Calculations on a two-dimensional (2D) nanosheet of tin monoxide (SnO) (+4% uniaxial strain in its plane, at right angles to a shortest lattice vector, other dimensions held) with WC yield an electron affinity of 3.00 eV.
Calculations on GeGa₂Te₄ (I4̄m2) with DFT (PBEsol) yield an average volume per atom of 26.5 Å³/atom.